Simulation summary

When tetragonal Nb1 Ru2 Sb2 Ta1 in P-4m2 is calculated with hybrid DFT (HSE06) (remark: doubtful: it includes the strain energy of another functional's geometry), the energy of mixing from TaRuSb and NbRuSb in the F-43m structure is -1.410 meV/atom.